## amorphous In-Ga-O with In:Ga = 2:1, In atom (bonded to 5 O and 1 H; to 6 O without the defect; 2.06 Å from the defect) at an O vacancy holding one H (charge +1; as H on metal; the missing O was bonded to 2 In and 1 Ga; nearest metals Ga at 1.9 Å, In at 2.1 Å, In at 2.2 Å, In at 3.4 Å and In at 3.6 Å)
LAK on r²SCAN geometries results
remark: such values missed their lab check, which had only other elements; a learned potential made the glass
quadrupole coupling C_Q of ¹¹⁵In: -210 MHz